DFT results

r2SCAN+rVV10 run on amorphous SiO2 surface bearing 4.1 OH groups per nm², tricarbonyl(cycloheptatriene)molybdenum adsorbed on a full inhibitor layer of butylphosphonic acid (bound by BuPO3H2 + OH* → PC4H10O3* + H2O; 3.4 per nm²), 1.45 nm² of surface per supercell (remark: not checked against measurements; one patch of a glass that a learned potential made; the slab has a lower form) finished: adsorption energy of the intact molecule, negative when bound = -0.76 eV
RPBE//r2SCAN+rVV10 run on clean tungsten (110) surface, H2 adsorbed, 1.13 nm² of surface per supercell (remark: not checked against measurements; the adsorbed molecule has a nearly broken bond) finished: adsorption energy of the intact molecule, negative when bound = -0.23 eV
optB88-vdW//r2SCAN+rVV10 run on bare Ru(0001), RuO4 adsorbed on a full inhibitor layer of N,N-dimethylaniline (bound by PhNMe2 → C8H10N* + ½ H2; 1.9 per nm²), less one molecule per cell,, 1.57 nm² cell (remark: not checked against measurements) finished: adsorption energy of the intact molecule, negative when bound = -4.25 eV
optB88-vdW//r2SCAN+rVV10 run on TiN(111) capped with a complete F layer in place of the next N layer, HfCl4 adsorbed, 0.93 nm² of surface per supercell (remark: not checked against measurements) finished: adsorption energy of the intact molecule, negative when bound = -0.52 eV
rev-vdW-DF2//r2SCAN+rVV10 run on clean platinum (111) surface, tetrakis(dimethylamido)hafnium adsorbed on a full inhibitor layer of (dimethylamino)trimethylsilane (bound by SiMe3(NMe2) → SiC5H14N* + ½ H2; 1.8 per nm²), less one molecule per cell,, 1.67 nm² of surface per supercell (remark: not checked against measurements) finished: adsorption energy of the intact molecule, negative when bound = -2.63 eV
r2SCAN+rVV10 run on amorphous HfO2 surface bearing 6.7 OH groups per nm², 1-hexyne adsorbed, 1.19 nm² of surface per supercell (remark: not checked against measurements; one patch of a glass that a learned potential made) finished: adsorption energy of the intact molecule, negative when bound = -0.99 eV
RPBE//r2SCAN+rVV10 run on clean copper (110) surface, butanethiol adsorbed, 1.08 nm² of surface per supercell (remark: not checked against measurements) finished: adsorption energy of the intact molecule, negative when bound = 0.05 eV
HSE06-D3(BJ)//r2SCAN+rVV10 run on hydroxylated monoclinic ZrO2 (-111) surface with a bridging OH density of 4.5 nm⁻², tetrakis(dimethylamido)hafnium adsorbed on a full inhibitor layer of aniline (bound by aniline + OH* → C6H6N* + H2O; 2.3 per nm²), less one molecule per cell,, 1.33 nm² of surface per supercell (remark: not checked against measurements) finished: adsorption energy of the intact molecule, negative when bound = -1.36 eV
HSE06-D3(BJ)//r2SCAN+rVV10 run on a-Si3N4 slab terminated by NH2 (4.3 nm⁻²) and NH (4.3 nm⁻²), bis(tert-butylimido)bis(dimethylamido)molybdenum adsorbed on a full inhibitor layer of acetic acid (bound by AcOH + NH2* → C2H3O2* + NH3; 4.3 per nm²), less one molecule per cell,, 1.16 nm² of surface per supercell (remark: not checked against measurements; one patch of a glass that a learned potential made; the slab has a lower form) finished: adsorption energy of the intact molecule, negative when bound = -1.03 eV
optB88-vdW//r2SCAN+rVV10 run on amorphous Al2O3 surface bearing 7.2 OH groups per nm², isopropoxodimethylaluminium adsorbed on a full inhibitor layer of bis(dimethylamino)dimethylsilane (bound by SiMe2(NMe2)2 + H* → SiC4H12N* + C2H7N; 1.8 per nm²), 1.11 nm² of surface per supercell (remark: not checked against measurements; one patch of a glass that a learned potential made; the slab has a lower form) finished: adsorption energy of the intact molecule, negative when bound = -1.98 eV
optB88-vdW//r2SCAN+rVV10 run on amorphous TiO2 surface bearing 4.1 OH groups per nm², tetrakis(dimethylamido)titanium adsorbed on a full inhibitor layer of bis(dimethylamino)dimethylsilane (bound by SiMe2(NMe2)2 + H* → SiC4H12N* + C2H7N; 2.0 per nm²), 1.46 nm² of surface per supercell (remark: not checked against measurements; one patch of a glass that a learned potential made) finished: adsorption energy of the intact molecule, negative when bound = -1.16 eV
r2SCAN+rVV10 run on bare Mo(110), bis(ethylbenzene)molybdenum adsorbed on a full inhibitor layer of pyridine (bound by pyridine → C5H4N* + ½ H2; 4.6 per nm²), 1.54 nm² cell (remark: not checked against measurements; a structure isn't fully relaxed) finished: adsorption energy of the intact molecule, negative when bound = -0.80 eV
rev-vdW-DF2//r2SCAN+rVV10 run on Cu2O(100) with 5.6 bridging OH per nm² (a model of copper's native oxide), carrying the product of RuCp2 → C10H9Ru* + H* (by C-H scission, and then H2O leaves to the gas, taking the surface's OH with it), H2 adsorbed, 1.43 nm² of surface per supercell (remark: not checked against measurements; the precursor's own reaction is doubtful) finished: adsorption energy of the intact molecule, negative when bound = -0.08 eV
rev-vdW-DF2//r2SCAN+rVV10 run on bare NiAl(110) slab, tetrakis(dimethylamido)hafnium adsorbed on a full inhibitor layer of aniline (bound by aniline → C6H6N* + ½ H2; 4.3 per nm²), less one molecule per cell,, 0.92 nm² of surface per supercell (remark: not checked against measurements; crowded by its periodic images) finished: adsorption energy of the intact molecule, negative when bound = -0.72 eV